First-principles data

Task: estimate the PBEsol result for O₆Pb₂SnZr (Amm2, orthorhombic) (-1% biaxial strain in the (001) plane).
Answer: electron effective mass m* 0.33 m0

Task: estimate the LDA result for Bi₃GeSbTe₇ (P3m1, trigonal) (-3% biaxial strain in the (0001) plane) (remark: doubtful: the gap is so narrow that the bands may be inverted).
Answer: electron effective mass m* 0.15 m0

Task: estimate the LDA result for Al₂BaO₆Zr (P4/mmm, tetragonal).
Answer: electron effective mass m* 0.60 m0

Task: estimate the r2SCAN+rVV10 result for HfS₃SeSn (P3m1, trigonal) (+2.4% uniaxial strain along [1-100], other dimensions held).
Answer: electron effective mass m* 0.48 m0

Task: estimate the r2SCAN result for Cd₂S₃SeZn₂ (R3m, rhombohedral) (+3% uniaxial strain along [0001]).
Answer: electron effective mass m* 0.15 m0

Q: What does WC give for Cd₂N₄SiSn (Pc, monoclinic) (+3% shear strain between [010] and [001])?
A: The electron effective mass m* is 0.13 m0.

Task: estimate the PBEsol result for BiS₃Sb (C2, monoclinic) (+3% biaxial strain in the (001) plane, other dimensions held).
Answer: electron effective mass m* 0.36 m0

Task: estimate the PBE result for MgO₈W₂Zn (P2, monoclinic) (-2% biaxial strain in the (001) plane).
Answer: electron effective mass m* 2.16 m0

Q: What does r2SCAN give for F₅IPb₃ (Cmc2₁, orthorhombic) (remark: doubtful)?
A: The electron effective mass m* is 0.90 m0.

Q: What does PBE give for Al₅As₃GaP₃ (Cm, monoclinic) (remark: doubtful)?
A: The electron effective mass m* is 0.34 m0.

Task: estimate the PBEsol result for Zn2SeTe (P3m1).
Answer: electron effective mass m* 0.09 m0

Task: estimate the PBEsol result for GeO₆Si₂ (C2, monoclinic) (+1% uniaxial strain along [001]).
Answer: electron effective mass m* 0.52 m0

Q: What does PBE give for Li₂NbO₆Ta (R3̄, rhombohedral) (+1% biaxial strain in the (0001) plane)?
A: The electron effective mass m* is 0.60 m0.

Q: What does LDA give for a sheet of GeS (+1.6% uniaxial strain in its plane, at right angles to a shortest lattice vector, other dimensions held)?
A: The electron effective mass m* is 0.19 m0.

Q: What does GLLB-SC give for AlB₂N₃ (Cmc2₁, orthorhombic) (at 8 GPa)?
A: The electron effective mass m* is 0.88 m0.

Task: estimate the PBEsol result for Br₆CsGe₂Rb (Pm, monoclinic).
Answer: electron effective mass m* 0.57 m0

Task: estimate the PBE result for CdPb₃SSe₃ (R3m, rhombohedral) (+2% biaxial strain in the (0001) plane, other dimensions held).
Answer: electron effective mass m* 0.14 m0

Q: What does GLLB-SC give for rutile O₂Sn (at 12 GPa)?
A: The electron effective mass m* is 0.27 m0.
Experimentally, O2Sn (P42/mnm) at ambient pressure has an electron mass of 0.3 m_e (density-of-states).

Task: estimate the rev-vdW-DF2 result for Ge₂Sc₂Te₅ (P3̄m1, trigonal).
Answer: electron effective mass m* 0.49 m0

Q: What does PBEsol give for F₆Li₂Sn (P3̄1m, trigonal) (+1% uniaxial strain along [11-20])?
A: The electron effective mass m* is 0.79 m0.

Q: What does PBEsol give for CaCd₂P₂ (P3̄m1, trigonal) (-1% biaxial strain in the (0001) plane)?
A: The electron effective mass m* is 0.11 m0.

Task: estimate the PBEsol+D3 result for In₈S₃Se₅ (P3m1, trigonal) (remark: doubtful: the gap is so narrow that the bands may be inverted).
Answer: electron effective mass m* 0.07 m0

Task: estimate the LDA result for Cl₂F₂PbSn (P4mm, tetragonal).
Answer: electron effective mass m* 0.40 m0

Task: estimate the revTPSS result for Al₂Mg₃N₄ (C2/c, monoclinic) (-1.2% uniaxial strain along [100]).
Answer: electron effective mass m* 0.27 m0

Task: estimate the vdW-DF-cx result for GaO₄TlZn (R3m, rhombohedral) (+1% uniaxial strain along [11-20]).
Answer: electron effective mass m* 0.11 m0

Task: estimate the r2SCAN result for B₃PSb₂ (P3m1, trigonal) (+1% biaxial strain in the (0001) plane).
Answer: electron effective mass m* 0.36 m0

Task: estimate the GFN1-xTB (tight binding) result for GeSi2N4 (Pm) (-1.6% uniaxial strain along [001]).
Answer: electron effective mass m* 0.84 m0

Q: What does mBJ give for Mg₂O₃Zn (P6̄m2, hexagonal) (+1% biaxial strain in the (0001) plane)?
A: The electron effective mass m* is 0.44 m0.

Q: What does MS2 give for Cs₄HfI₁₂Sn (R3̄m, rhombohedral)?
A: The electron effective mass m* is 0.51 m0.

Task: estimate the rev-vdW-DF2 result for InGaS3 (C2/m) (-0.5% biaxial strain in the (001) plane).
Answer: electron effective mass m* 0.12 m0

Task: estimate the GFN1-xTB (tight binding) result for AlB₃N₄ (Imm2, orthorhombic) (remark: doubtful: it relaxed to a cell whose proportions differ from the given one's by over 8%).
Answer: electron effective mass m* 1.22 m0

Q: What does PBE+D3 give for S₄SeZn₅ (R3m, rhombohedral)?
A: The electron effective mass m* is 0.17 m0.